LiTi2PbO6 (C2/c) | DFT (r2SCAN) | mean distance between the lithium site and the 4 closest atoms 2.017 Å